Calculated properties

Task: estimate the r2SCAN ΔSCF on r2SCAN+rVV10 geometries result for a C atom (bonded to 3 H and N; one of 2 alike) of intact adsorbed SiH3(NMe2) on adsorbate-free Mo(110) (areal coverage of 0.89 per square nanometer) (remark: not checked against measurements; at best metastable, as a reacted form is lower).
Answer: core-level C 1s binding-energy shift (relative to C bonded to 3 H and N in gaseous SiH3(NMe2), after adding the adsorbate-free surface's work function) -1.40 eV, initial-state part of the C 1s shift (relative to C bonded to 3 H and N in gaseous SiH3(NMe2), after adding the adsorbate-free surface's work function) 1.00 eV and final-state (screening) part of the C 1s shift (relative to C bonded to 3 H and N in gaseous SiH3(NMe2), after adding the adsorbate-free surface's work function) -2.40 eV

Q: What does DFT-HSE06 give for a near-interface Ga vacancy, HfO2 on (0001) GaN (0.9 Å into GaN from interface 1, Ga-polarity (0001) face of GaN touching HfO2, 3 bonds to N and 1 to O) (remark: one site in one model; this method missed its lab check)?
A: The ε(-2/-3) − E_VBM, GaN is 2.06 eV, the EC − Et (-2/-3, GaN) is 1.15 eV, the Fermi level above the amorphous HfO2 VBM at which charge states -2 and -3 have equal formation energy is 3.12 eV and the trap level (-2/-3) below EC of a-HfO2 is 2.43 eV.

Task: estimate the r2SCAN+rVV10//rev-vdW-DF2 result for the elementary step CH2CHCH2* → CH2CHCH* + H* on the Cl-precovered (6.3 per nm²) Si-terminated RhSi(011) surface of MnP type, axes b < a < c (surface cell area 1.58 nm²) (remark: not checked against measurements).
Answer: ΔE of reaction with adsorbates at infinite separation -0.29 eV

Q: What does PBE0-D3(BJ)//ωB97X-D3(BJ) give for the gas-phase ligand exchange SiHCl3 + SiF4 → SiCl3F + SiHF3 (remark: not checked against measurements)?
A: The molar reaction enthalpy ΔrH at T = 298 K is 5.7 kJ mol⁻¹.

Task: estimate the harmonic transition-state theory on optB88-vdW//rev-vdW-DF2 result for the reaction H2* → 2 H* on Si-terminated tetragonal WSi2(112) precovered with 14.5 Si per nm² (surface cell area 1.24 nm²) (remark: the same calculation in rev-vdW-DF2 missed its lab check on clean surfaces' barriers; the surface itself rearranges; the layer rearranges into a lower form than its reference; the search may have missed a lower arrangement of the layer).
Answer: common logarithm of the reaction probability per molecule striking the surface from the gas at 300 °C -4.1

Q: What does DFT-r2SCAN give for an In atom (neighbours O at 2.03, 2.04, 2.06 and 2.11 Å; nearest metal In at 3.24 Å; 2.44 Å from the defect) at an O vacancy (charge +2; the missing O was bonded to 1 In and 2 Ga; nearest metals In at 2.4 Å, Ga at 2.9 Å, In at 3.3 Å, Ga at 3.4 Å and Ga at 3.5 Å) in amorphous In-Ga-O with In:Ga = 1:1 (remark: not checked against measurements; a learned potential made the glass; includes a lasting rearrangement of the glass; without the cell's charged background, about 0.2 eV higher per unit of positive charge; with the core hole its sign may differ)?
A: The In 1s binding energy shift in the initial-state approximation, relative to the In mean in the pristine film is 0.33 eV and the In 1s BE shift (initial state only, same atom, defective minus pristine) is 0.55 eV.

Task: estimate the r2SCAN on r2SCAN+rVV10 geometries result for an N atom (bonded to 2 C and Ta; N-C 1.45 Å, N-Ta 1.94 Å; one of 2 alike) of intact adsorbed Ta(NMe2)5 on bare, unpassivated NiSi(010) (space group No. 62, Pnma setting, b shortest) (areal coverage of 0.44 per square nanometer) (remark: the thin slab distorts; the surface is metastable, as it has a lower form; at best metastable, as a reacted form is lower; a charge-transfer final state, so the main line may lie higher).
Answer: QTAIM charge of N in the presence of the core hole, including the hole's charge -1.19 e and extra electrons in the adsorbate's Bader volumes with the core hole relative to the ground state (overestimate of charge transfer) 0.70

Task: estimate the r2SCAN ΔSCF on r2SCAN+rVV10 geometries result for a C atom (in CH2O2; bonded to H and 2 O, and to Si of the surface) of reacted HCOOH (inserted into a surface Si-Si bond) on NH2/H-terminated Si(100)-(2×1) (one of each per dimer, all NH2 on the same side of the dimer row) (areal coverage of 0.85 per square nanometer) (remark: other products may be lower).
Answer: C 1s BE (vs. E_vac of the adsorbate-free surface, one-point calibration to experiment) 291.33 eV

Q: What does rev-vdW-DF2//r2SCAN+rVV10 give for the reaction Ge2H6(g) + Cl* → GeH3* + GeH3Cl(g) (exchange with a surface group; the two bonds swap partners) at a surface Ge atom on (2×1) phase of Cl-covered Ge(001) (2.56 nm² surface cell) (remark: not checked against measurements)?
A: The reactant adsorption energy (negative if bound) is -0.22 eV, the reaction energy from separated reactants to separated products is -0.35 eV, the reaction energy from separated reactants to adsorbed products, before desorption is -0.44 eV and the desorption energy of the gaseous product is 0.10 eV.

Q: What does DFT-r2SCAN give for wurtzite GaN with Cr on 4.17% of the cation sites (stress-free, one quasi-random Ga46Cr2N48 cell, single domain) (remark: not checked against measurements; the gap is narrow, which makes responses unsure)?
A: The C11 is 331 GPa, the C12 is 156 GPa, the C13 is 99 GPa, the C33 is 382 GPa and the C44 is 91 GPa.

Task: estimate the DFT (LDA) result for monoclinic (P21/c) Hf0.5Zr0.5O2 where Al occupies 3.12% of the cation sites and H occupies 1.56% of the anion sites (zero pressure, one Zr16Hf15AlO63H SQS) (remark: not checked against measurements).
Answer: computed VBM–CBM gap (counting any defect levels) 3.6 eV

Task: estimate the transition-state theory on RPBE//r2SCAN+rVV10 result for the reaction O-H* + O-Ta(NtBu)(NEt2)2* → (O)2Ta(NtBu)(NEt2)* + HNEt2 (later ligand exchange; following O-H* + Ta(NtBu)(NEt2)3 → O-Ta(NtBu)(NEt2)2* + HNEt2; the grafted Ta is bonded to one O and one OH of the surface) on hydroxylated (0001) slab of hexagonal La2O3 bearing 10.0 OH per square nanometer of surface (1.20 nm² surface cell) (remark: r2SCAN+rVV10 missed its lab check on barriers; may be largely strain; other bonds change too).
Answer: log10(k/s⁻¹) at 100 °C 2.9, log10(k/s⁻¹) at 200 °C 4.9, log10(k/s⁻¹) at 300 °C 6.2 and log10(k/s⁻¹) at 400 °C 7.2

Task: estimate the r2SCAN + one-dimensional multiphonon theory with HSE06 coupling result for the Si_{Zn}-H_{i} complex in wurtzite zinc oxide (net spin moment: 1 μB for charge +2, 0 μB for charge +1) (remark: one charge is never the lowest (negative U); the pair isn't bound at some charges; near or past the s-wave limit, so it only shows fast capture; such values missed their lab check badly, and real capture can be far faster).
Answer: direct multiphonon-emission cross section for conduction-band electron capture at room temperature, q = +2 1e-11 cm²

Q: What does LAK + defect scattering theory give for the O_{i}-Va_{Al} complex in Cu2Al3 (P-3m1) (V_Al on the 1a site) (remark: not checked against measurements; only metastable, as the same atoms are lower as a pair)?
A: The isotropic average of the dilute-limit defect resistivity per at.% is 31.2 μΩ cm per at.%.

Task: estimate the HSE06 at r2SCAN's lattice result for Sn on C's site next to interstitial H in C (Fd-3m) (charge +1, nearly C3v symmetry, local vibrational mode: the 2nd highest of 2, a bend or wag of H across its bond to C, 2-fold degenerate).
Answer: vibrational frequency in the harmonic approximation 1536 cm-1

Q: What does DFT-r2SCAN give for the Zr_{Si}-Va_{Si} complex in alpha-quartz silica (net spin moment: 1 μB for charge -1, 0 μB for charge -2) (remark: the same atoms are lower as another defect; it has rearranged away from the named sites)?
A: The mass-weighted lattice relaxation ΔQ between the -1 and -2 charge states is 3.26 amu^½ Å and the largest single-atom relaxation between charge states -1 and -2 is 0.28 Å.

Task: estimate the HISS result for a Ge dangling bond (backed by three Si) with added OH near the interface of SiO2 on relaxed Si0.75Ge0.25(001) (d_int = 0.6 Å (in Si0.75Ge0.25, from interface #2)) (remark: one site in one model; shallow levels aren't counted; a lower structure may be missing).
Answer: thermodynamically stable charge state for all Fermi levels in the Si0.75Ge0.25 gap 0.00 e

Q: What does BEEF-vdW on rescaled rev-vdW-DF2 geometries give for outward migration of fluorine at Ru(0001) (the most weakly bound atom of an adsorbed layer of 5.2 F atoms/nm² (3 per cell), with the others left on the surface, from its most stable site 2.15 to 4.3 Å deep to that on the surface) (remark: not checked against measurements; metastable, as a structure with a displaced host atom lies lower; the saddle leads to a state with a displaced host atom; the saddle leads to a state with another adatom moved; not the effective barrier, as the route passes a lower minimum that would trap the atom)?
A: The energy of the saddle point relative to the starting site, without zero-point energy is 1.37 eV.

Q: What does B2GP-PLYP-D3(BJ)//ωB97X-D3(BJ) give for the gas-phase dissociative ionization e⁻ + CoCp(CO)(OH2) → Co(CO)(OH2)⁺ + Cp + 2 e⁻ (remark: not checked against measurements; a ground state's spin is unsure; spin-contaminated)?
A: The thermochemical threshold at 0 K is 8.50 eV.

Q: What does r2SCAN ΔSCF on r2SCAN+rVV10 geometries give for a Cl atom (bonded to Mo; 4.0 Å above the adsorbate-free surface's top heavy atom) of intact adsorbed MoOCl4 on bare (-111) surface of monoclinic HfO2 (areal coverage of 0.76 per square nanometer) (remark: not checked against measurements)?
A: The ΔBE_initial(Cl 2p3/2) vs. Cl bonded to Mo in MoOCl4(g) is -0.84 eV.

Task: estimate the DFT-r2SCAN result for a Ga atom (bonded to 4 O; 3.80 Å from the defect) at an O vacancy with one H 3.9 Å away (charge -1; as H on metal; the missing O was bonded to 3 Ga; the metals nearest to the vacant site are Ga at 1.3 Å, Ga at 1.5 Å, Zn at 1.8 Å, Zn at 3.2 Å and Zn at 3.3 Å) in amorphous Ga-Zn-O with Ga:Zn = 1:1 (remark: such values missed their lab check; a learned potential made the glass; metals trap two of the electrons).
Answer: ⁷¹Ga quadrupolar coupling constant C_Q 18.4 MHz and asymmetry parameter η of the electric field gradient tensor 0.45

Q: What does DFT-r2SCAN give for the N_{O}-Zn_{Sn} complex in rutile tin dioxide (C1-symmetric defect with net charge +3)?
A: The mean N–O distance (defect N to 2 O neighbours) is 1.267 Å and the total spin moment m_spin is 0 μ_B.

Task: estimate the HISS result for an O vacancy with added 2 H near the interface of HfO2 on Si(001) (1.1 Å into the amorphous HfO2 from interface 1, the upper (001) face of Si against HfO2) (remark: one site in one model; one charge is only metastable; the same calculation in HSE06 missed its lab check).
Answer: thermodynamic charge-state transition energy (+2/+1) from the top of the silicon valence band 2.11 eV

Task: estimate the ωB97M-V/SMD//B3LYP-D4 result for the aqueous cleavage of the Si-Si bond of Si(OSiH3)2(SiH3)-SiH3 (a cluster model of silicon under its native oxide) by F⁻ (associative alternative to the lowest reaction path identified, at 1 M etchant with 3 more explicit waters) (remark: this method missed its lab check; rough, as a constrained structure stands in for a saddle).
Answer: maximum Gibbs energy rise from the reactants or any minimum to a later transition state at 25 °C 58.6 kJ mol⁻¹